Calculated properties

| formula | space group | system | theory | remark | result |
|---|---|---|---|---|---|
| L10 VRh(1 0 1) surface | - | 10.8 Å slab | MS-B86bl | doubtful: the cells may differ in a second way, such as a distortion that only some of them made, so their differences needn't come from the stated change | average DOS within approximately ±0.2 eV of the Fermi level 0.848 states/eV per atom |
| WMo | Amm2 | (010) surface, 8.9 Å film | HSE06 | doubtful | average DOS within approximately ±0.2 eV of the Fermi level 0.688 states/eV per atom |
| trigonal CoPdSb2(10-10) surface | P-3m1, #164 | 17.1 Å slab | rev-vdW-DF2 | - | average DOS within approximately ±0.2 eV of the Fermi level 0.648 states/eV per atom |
| orthorhombic TiNb2Si6 | C222, #21 | - | HSE06 | - | average DOS within approximately ±0.2 eV of the Fermi level 0.203 states/eV per atom |
| tetragonal IrPt8 | I4/mmm, #139 | - | OFR2 | - | average DOS within approximately ±0.2 eV of the Fermi level 1.806 states/eV per atom |
| cubic Co3Ni(1 1 1) surface | Pm-3m, #221 | 4.0 Å slab | LDA | - | average DOS within approximately ±0.2 eV of the Fermi level 1.189 states/eV per atom; spin polarization near the Fermi level -73.07 %; maximum spin magnetic moment on a single atom 1.640 Bohr magnetons |
| trigonal PdNiIn2Bi(11-20) surface | P3m1, #156 | 4.5 Å slab | r2SCAN | - | average DOS within approximately ±0.2 eV of the Fermi level 0.669 states/eV per atom |
| ZnAl3 | - | (110) film, about 8 Å thick ({100} on the underlying cubic axes), with In for the outermost Al | HSE06 | doubtful | average DOS within approximately ±0.2 eV of the Fermi level 0.403 states/eV per atom |
| MgSc2Au4In | R-3m | (11-20) surface, 7.0 Å film | HSE06 | - | average DOS within approximately ±0.2 eV of the Fermi level 0.445 states/eV per atom |
| Ti6CuTe2 | - | (10-10)-oriented film, thickness ≈ 12 Å, indices referred to the ordered cell, Zr substituted for the outermost Ti | PBEsol | - | average DOS within approximately ±0.2 eV of the Fermi level 1.030 states/eV per atom; spin polarization near the Fermi level -1.32 %; maximum spin magnetic moment on a single atom 0.393 Bohr magnetons |
| ZrRuIn | - | (010)-oriented film, film thickness ca. 12 Å, Miller indices {001} in the underlying tetragonal lattice, Cd substitution at the outermost In positions | HSE06 | - | average DOS within approximately ±0.2 eV of the Fermi level 0.673 states/eV per atom |
| Ti2VC2 | C2/m | (001) surface, 5.5 Å film | PBEsol | - | average DOS within approximately ±0.2 eV of the Fermi level 0.921 states/eV per atom |
| Mg3Si2 | P43212 | (100) surface, 5.2 Å film | LDA | - | average DOS within approximately ±0.2 eV of the Fermi level 0.264 states/eV per atom |
| trigonal ScAl2Si2(11-20) surface | P-3m1, #164 | 10.3 Å slab | HSE06 | - | average DOS within approximately ±0.2 eV of the Fermi level 0.277 states/eV per atom |
| trigonal La2Pd6B | P-3m1, #164 | - | HSE12s | - | average DOS within approximately ±0.2 eV of the Fermi level 0.213 states/eV per atom |
| hexagonal Au2Ga2Sb(0001) surface | P6_3/mmc, #194 | 12.8 Å slab | HSE06 | - | average DOS within approximately ±0.2 eV of the Fermi level 0.273 states/eV per atom |
| tetragonal BaMg2Ge2(1 0 0) surface | I4/mmm, #139 | 9.2 Å slab | HSE06 | doubtful | average DOS within approximately ±0.2 eV of the Fermi level 0.173 states/eV per atom |
| Ti3Cu4Si2 | P-62m | (10-10) surface, 5.2 Å film | HISS | - | average DOS within approximately ±0.2 eV of the Fermi level 0.540 states/eV per atom |
| tetragonal BaPd4Ge4(0 0 1) surface | I4/m, #87 | 4.8 Å slab | PBEsol | - | average DOS within approximately ±0.2 eV of the Fermi level 0.225 states/eV per atom |
| Sc3Ga2N5 | - | (001) film, about 8 Å thick ({110} on the underlying cubic axes), with Sb for the outermost N | r2SCAN | - | average DOS within approximately ±0.2 eV of the Fermi level 0.532 states/eV per atom |
| RhGaSb | F-43m | (110) surface, 6.5 Å film | PBEsol | - | average DOS within approximately ±0.2 eV of the Fermi level 0.696 states/eV per atom |
| Sr2AgZn | P4/mmm | (110) surface, 5.4 Å film | HSE06 | - | average DOS within approximately ±0.2 eV of the Fermi level 0.830 states/eV per atom |
| hexagonal V4AuC2S(11-20) surface | P-6m2, #187 | 4.5 Å slab | PBEsol | - | average DOS within approximately ±0.2 eV of the Fermi level 0.829 states/eV per atom |
| tetragonal YNi2Al2(1 0 0) surface | I4/mmm, #139 | 5.9 Å slab | HSE12s+SOC | - | average DOS within approximately ±0.2 eV of the Fermi level 0.474 states/eV per atom |
| tetragonal Nb2VAu(1 1 0) surface | P4/mmm, #123 | 4.6 Å slab | r2SCAN+SOC | - | average DOS within approximately ±0.2 eV of the Fermi level 0.867 states/eV per atom |
| rhombohedral Zr2AlN | R-3m, #166 | - | r2SCAN+rVV10 | - | average DOS within approximately ±0.2 eV of the Fermi level 0.358 states/eV per atom; average Fermi velocity 4.982 10⁵ m/s |
| hexagonal Mn3Co | P6_3/mmc, #194 | - | r2SCAN | - | average DOS within approximately ±0.2 eV of the Fermi level 1.105 states/eV per atom |
| Ru6Pt | R-3m | (11-20) surface, 5.4 Å film | PBEsol | - | average DOS within approximately ±0.2 eV of the Fermi level 1.337 states/eV per atom |
| orthorhombic Mn6Co5Pt(0 0 1) surface | Immm, #71 | 6.1 Å slab | r2SCAN | - | average DOS within approximately ±0.2 eV of the Fermi level 0.537 states/eV per atom; spin polarization near the Fermi level -24.13 %; maximum spin magnetic moment on a single atom 3.850 Bohr magnetons |
| NbO-type WN | - | - | r2SCAN | - | average DOS within approximately ±0.2 eV of the Fermi level 0.257 states/eV per atom |
| trigonal PdNiAuIn2(11-20) surface | P3m1, #156 | 8.7 Å slab | HSE06 | doubtful | average DOS within approximately ±0.2 eV of the Fermi level 0.377 states/eV per atom |
| tetragonal MgZr2Sn | I4/mmm, #139 | - | r2SCAN | - | average DOS within approximately ±0.2 eV of the Fermi level 0.559 states/eV per atom; average Fermi velocity 4.509 10⁵ m/s |